{"compound": "monoclinic Cu2NiSn", "space_group": "#6", "system": "ε_[100] = -0.5%, uniaxial", "method": "PBEsol", "electronic density of states near the Fermi level (within about 0.2 eV) [states/eV per atom]": 0.445, "elastic strain energy [meV per atom]": 0.144, "uniaxial stress σ (positive in tension) [GPa]": -0.553}
{"compound": "L12 Pt3Pb", "method": "PBE", "electronic density of states near the Fermi level (within about 0.2 eV) [states/eV per atom]": 0.289, "Fermi-surface average of vF [10⁵ m/s]": 2.921, "direction-averaged Drude plasma frequency [eV]": 2.061, "⟨ρλ⟩ (orientational average) [10⁻¹⁶ Ω m²]": 36.25}
{"compound": "δ-tungsten mononitride", "system": "under biaxial strain of -1.5% in the (11-20) plane", "method": "revPBE", "electronic density of states near the Fermi level (within about 0.2 eV) [states/eV per atom]": 0.510, "Fermi-surface average of vF [10⁵ m/s]": 7.006, "elastic strain energy [meV per atom]": 11.01, "avg. in-plane stress (+ = tension) [GPa]": -11.69}
{"compound": "hexagonal carborundum", "space_group": "#194", "method": "revTPSS", "electronic density of states near the Fermi level (within about 0.2 eV) [states/eV per atom]": 0.105, "energy difference ΔE with respect to the zincblende phase [meV per atom]": 681.8}
{"compound": "orthorhombic Fe5Ni", "space_group": "#65", "system": "external pressure of 7.5 GPa", "method": "PBE", "electronic density of states near the Fermi level (within about 0.2 eV) [states/eV per atom]": 0.851, "spin polarization P close to the Fermi level [%]": -49.33, "largest local spin magnetic moment μ_spin [Bohr magnetons]": 2.661}
{"compound": "MoReS4", "space_group": "R3m", "system": "at 6 GPa", "method": "r²SCAN+D3(BJ)", "electronic density of states near the Fermi level (within about 0.2 eV) [states/eV per atom]": 0.630}
{"compound": "NbMoAs4", "space_group": "Cm", "system": "+2.4% uniaxial strain along [010], other dimensions held", "method": "RPBE+SOC", "electronic density of states near the Fermi level (within about 0.2 eV) [states/eV per atom]": 0.503}
{"compound": "monoclinic TaSnS4", "space_group": "#10", "method": "rev-vdW-DF2", "electronic density of states near the Fermi level (within about 0.2 eV) [states/eV per atom]": 0.396}